{"compound": "rutile SnO2", "space_group": "P42/mnm", "system": "vacancy of Sn, charge -2, spin 1, about Ci symmetry, nucleus: Sn with 6 O at 2.06 to 2.08 Å, 3.57 Å from the atom with the most spin, mean of 2 alike", "method": "HSE06 hybrid DFT", "remark": "this charge is never the stable one; the isotropic part lacks core polarization", "Fermi contact term of the ¹¹⁹Sn hyperfine interaction [MHz]": 11.5, "A_dip(¹¹⁹Sn) (A∥ = A_iso + 2A_dip) [MHz]": -0.42}